DFT results

Crystal, Space group, Theory, Average distance from the Rh site to its 12 nearest neighbors [Å]
monoclinic Ni4Rh5, No. 12, DFT-PBEsol, 2.587